At the r2SCAN+rVV10 level, the reaction OH* + BuSH → SBu* + H2O (BuSH = butanethiol) on amorphous HfO2 with 6.7 OH per nm² (1.19 nm² cell) (remark: one patch of a glass that a learned potential made) shows an interatomic distance across the newly formed Hf–S bond in the relaxed product of 2.63 Å.